Computed values

crystal & symmetry & theory & remark & formation energy [eV/atom] \\
\hline
ZrGaInAl & Pmmm & HSE & - & -0.38 \\
Fr2AgGaF6 & Fm-3m & r2SCAN+D3(BJ)-ATM & - & -2.68 \\
K2NaPO4 & I-4 & LDA & - & -2.51 \\
InAuSb2 & P3m1 & PET-OMAD-S (machine-learned potential) & - & 0.12 \\
YMoN3 & Ama2 & BLYP & doubtful: it includes the strain energy of another functional's geometry & -1.17 \\
BaCu2Te2 & I4/mmm & HSE & - & -0.91 \\
Ti4CuHg3 & I4/mmm & r²SCAN & - & -0.09 \\
HfNiGe & P63mc & MS-B86bl & - & -0.79 \\
Co2Ga2Ge & P-3m1 & r²SCAN & - & -0.16 \\
MoNb2S6 & R-3 & rVV10 & - & -1.00 \\
KRbGa2Te4 & I422 & LDA & - & -0.69 \\
LaZrPd2 & P4/mmm & r²SCAN & - & -0.69 \\
MnPtO4 & I41md & vdW-DF-C09 & not the ground state; doubtful: it includes the strain energy of another functional's geometry & -1.37 \\
PbGe3 & P-4m2 & GGA-PBEsol & - & 0.19 \\
AgAlSe2 & Pmn21 & PBEsol+D3(BJ) & doubtful: it includes the strain energy of another functional's geometry & -0.37 \\
CdAlF6 & R-3 & RPA@r2SCAN & - & -2.56 \\
WNi3Cu2 & P4/mmm & GGA-PBEsol & - & 0.02 \\
BiSb3P4S4 & P1 & LDA & - & -0.06 \\
BaAsO3 & Fm-3m & GGA-PBEsol & - & -1.97 \\
Sc3AuO6 & P-1 & r2SCAN+D3(BJ) & doubtful: it includes the strain energy of another functional's geometry & -2.97 \\
HfTi3P2 & I4mm & AM05 & - & -1.17 \\
MgTl2SiSe4 & I-42m & GGA-PBEsol & - & -0.64 \\
LiHf4InC2 & P-6m2 & r2SCAN+D3(BJ)-ATM & - & -0.63 \\
Mg2Hf2GeO8 & C2 & GGA-PBEsol & - & -2.76 \\